First-principles data

TiScS (P4/nmm) by DFT (r2SCAN) -> σ$_{abs}$/V for a small spherical nanoparticle in water at λ = 400–700 nm 15 μm²/μm³, σ$_{abs}$/V for a small spherical nanoparticle in water at λ = 700–1350 nm 6.7 μm²/μm³
Al$_{3}$AgCu$_{4}$La$_{2}$ (P$\bar{4}$m2) by DFT (r2SCAN) -> σ$_{abs}$/V for a small spherical nanoparticle in water at λ = 400–700 nm 25 μm²/μm³, σ$_{abs}$/V for a small spherical nanoparticle in water at λ = 700–1350 nm 5.1 μm²/μm³
ordered SrGa$_{2.5}$Al$_{1.5}$ (Ibam) by DFT (r2SCAN) -> σ$_{abs}$/V for a small spherical nanoparticle in water at λ = 400–700 nm 9.5 μm²/μm³, σ$_{abs}$/V for a small spherical nanoparticle in water at λ = 700–1350 nm 4.4 μm²/μm³
LaEuH5 (I41md) by DFT (r2SCAN) -> σ$_{abs}$/V for a small spherical nanoparticle in water at λ = 400–700 nm 4.0 μm²/μm³, σ$_{abs}$/V for a small spherical nanoparticle in water at λ = 700–1350 nm 4.6 μm²/μm³
YLa$_{2}$Sb$_{3}$ (Immm) by r²SCAN+rVV10 -> σ$_{abs}$/V for a small spherical nanoparticle in water at λ = 400–700 nm 12 μm²/μm³, σ$_{abs}$/V for a small spherical nanoparticle in water at λ = 700–1350 nm 4.9 μm²/μm³
TlZr (P4/mmm) by DFT (r2SCAN) -> σ$_{abs}$/V for a small spherical nanoparticle in water at λ = 400–700 nm 12 μm²/μm³, σ$_{abs}$/V for a small spherical nanoparticle in water at λ = 700–1350 nm 6.5 μm²/μm³
Al$_{2}$Ir$_{2}$Co$_{2}$FeTi (P$\bar{4}$m2) by DFT (r2SCAN) -> σ$_{abs}$/V for a small spherical nanoparticle in water at λ = 400–700 nm 7.7 μm²/μm³, σ$_{abs}$/V for a small spherical nanoparticle in water at λ = 700–1350 nm 3.0 μm²/μm³
MoFeNiRh (I-4m2) by DFT (r2SCAN) -> σ$_{abs}$/V for a small spherical nanoparticle in water at λ = 400–700 nm 7.2 μm²/μm³, σ$_{abs}$/V for a small spherical nanoparticle in water at λ = 700–1350 nm 2.8 μm²/μm³
Zr2GaSi (Amm2) by DFT (r2SCAN) -> σ$_{abs}$/V for a small spherical nanoparticle in water at λ = 400–700 nm 14 μm²/μm³, σ$_{abs}$/V for a small spherical nanoparticle in water at λ = 700–1350 nm 5.8 μm²/μm³
Cu3Al (P4/mmm) by DFT (r2SCAN) -> σ$_{abs}$/V for a small spherical nanoparticle in water at λ = 400–700 nm 26 μm²/μm³, σ$_{abs}$/V for a small spherical nanoparticle in water at λ = 700–1350 nm 1.7 μm²/μm³
In$_{8}$Y (I4/mmm) by DFT (r2SCAN) -> σ$_{abs}$/V for a small spherical nanoparticle in water at λ = 400–700 nm 5.5 μm²/μm³, σ$_{abs}$/V for a small spherical nanoparticle in water at λ = 700–1350 nm 1.4 μm²/μm³
ordered Ba$_{0.5}$Sr$_{0.5}$Mg$_{5}$ (Pmmm) by DFT (r2SCAN) -> σ$_{abs}$/V for a small spherical nanoparticle in water at λ = 400–700 nm 16 μm²/μm³, σ$_{abs}$/V for a small spherical nanoparticle in water at λ = 700–1350 nm 3.8 μm²/μm³
NiGa3 (Cmcm) by DFT (r2SCAN) -> σ$_{abs}$/V for a small spherical nanoparticle in water at λ = 400–700 nm 9.6 μm²/μm³, σ$_{abs}$/V for a small spherical nanoparticle in water at λ = 700–1350 nm 3.2 μm²/μm³
Rh$_{2}$LaAsP (P4/nmm) by DFT (r2SCAN) -> σ$_{abs}$/V for a small spherical nanoparticle in water at λ = 400–700 nm 17 μm²/μm³, σ$_{abs}$/V for a small spherical nanoparticle in water at λ = 700–1350 nm 7.0 μm²/μm³
SnTi$_{5}$ (P$\bar{6}$2m) by DFT (r2SCAN) -> σ$_{abs}$/V for a small spherical nanoparticle in water at λ = 400–700 nm 14 μm²/μm³, σ$_{abs}$/V for a small spherical nanoparticle in water at λ = 700–1350 nm 3.8 μm²/μm³
Au$_{4}$AgSr$_{2}$Ge$_{3}$ (P$\bar{4}$m2) by DFT (r2SCAN) -> σ$_{abs}$/V for a small spherical nanoparticle in water at λ = 400–700 nm 21 μm²/μm³, σ$_{abs}$/V for a small spherical nanoparticle in water at λ = 700–1350 nm 7.6 μm²/μm³
SrPt3Rh4O12 (Im-3) by DFT (r2SCAN) -> σ$_{abs}$/V for a small spherical nanoparticle in water at λ = 400–700 nm 13 μm²/μm³, σ$_{abs}$/V for a small spherical nanoparticle in water at λ = 700–1350 nm 8.5 μm²/μm³
AlIr$_{4}$Ta$_{3}$ (P4/mmm) by DFT (r2SCAN) -> σ$_{abs}$/V for a small spherical nanoparticle in water at λ = 400–700 nm 9.5 μm²/μm³, σ$_{abs}$/V for a small spherical nanoparticle in water at λ = 700–1350 nm 8.4 μm²/μm³
Zn$_{2}$MgCuS$_{4}$ (I$\bar{4}$2m) by DFT (r2SCAN) -> σ$_{abs}$/V for a small spherical nanoparticle in water at λ = 400–700 nm 3.4 μm²/μm³, σ$_{abs}$/V for a small spherical nanoparticle in water at λ = 700–1350 nm 12 μm²/μm³
HfTiNbPt (P4mm) by DFT (r2SCAN) -> σ$_{abs}$/V for a small spherical nanoparticle in water at λ = 400–700 nm 16 μm²/μm³, σ$_{abs}$/V for a small spherical nanoparticle in water at λ = 700–1350 nm 3.9 μm²/μm³
ScYSr$_{2}$S$_{4}$ (P2/m) by DFT (r2SCAN) -> σ$_{abs}$/V for a small spherical nanoparticle in water at λ = 400–700 nm 16 μm²/μm³, σ$_{abs}$/V for a small spherical nanoparticle in water at λ = 700–1350 nm 31 μm²/μm³
Pt6Cu5Au (Immm) by DFT (r2SCAN) -> σ$_{abs}$/V for a small spherical nanoparticle in water at λ = 400–700 nm 18 μm²/μm³, σ$_{abs}$/V for a small spherical nanoparticle in water at λ = 700–1350 nm 3.6 μm²/μm³
AlCuPt (Fdd2) by DFT (r2SCAN) -> σ$_{abs}$/V for a small spherical nanoparticle in water at λ = 400–700 nm 18 μm²/μm³, σ$_{abs}$/V for a small spherical nanoparticle in water at λ = 700–1350 nm 5.0 μm²/μm³
GaSr (P$\bar{1}$) by DFT (r2SCAN) -> σ$_{abs}$/V for a small spherical nanoparticle in water at λ = 400–700 nm 22 μm²/μm³, σ$_{abs}$/V for a small spherical nanoparticle in water at λ = 700–1350 nm 6.2 μm²/μm³